Compound, Symmetry, System, Functional, Remark, D(E) averaged from about 0.2 eV below to about 0.2 eV above EF [states/eV per atom]
Sc2Zr2Ag (110) surface, I4/mmm, 4.5 Å film, HSE06 hybrid DFT, doubtful, 0.895
Pd2InAl (110) surface, P4/mmm, 4.3 Å film, MVS, doubtful, 0.527